Calculated properties

When a Si atom (in a molecule with no bond to the surface; bonded to N and 3 C; one of 2 alike) of intact adsorbed SiMe3(NHSiMe3) on low-cristobalite SiO2 (101) facet terminated by single silanols at 4.9/nm² (adsorbate coverage of 0.61 per nm²) is calculated with r²SCAN ΔSCF on r²SCAN+rVV10 geometries (remark: not checked against measurements), the core-level Si 2p3/2 binding-energy shift (relative to Si bonded to N and 3 C in gaseous SiMe3(NHSiMe3)) is 0.09 eV, the initial-state part of the Si 2p3/2 shift (relative to Si bonded to N and 3 C in gaseous SiMe3(NHSiMe3)) is 0.69 eV and the final-state (screening) part of the Si 2p3/2 shift (relative to Si bonded to N and 3 C in gaseous SiMe3(NHSiMe3)) is -0.60 eV.

When a Si atom (in C6H18N3Si; bonded to 3 N, and to Ir of the surface) of reacted SiH(NMe2)3 (split into C6H18N3Si (on Ir) and H (on Ir)) on bare Ir(111) (coverage 0.98 per nm²) is calculated with RPBE ΔSCF on r²SCAN+rVV10 geometries (remark: not checked against measurements; other products may be lower), the core-level Si 2p3/2 binding-energy shift (relative to Si bonded to H and 3 N in gaseous SiH(NMe2)3, after adding the adsorbate-free surface's work function) is 0.20 eV.